Calculated properties

crystal, space group, theory, volume [Å³ per atom]
tetragonal Zr3TiN4, "I4/mmm, tetragonal", DFT-r2SCAN, 12
Li2HgGeSe4, P-42m, DFT-r2SCAN, 25
LiGe3N4, Aea2, r2SCAN+rVV10, 12
orthorhombic Bi2O3F, "Amm2, orthorhombic", r2SCAN+rVV10, 16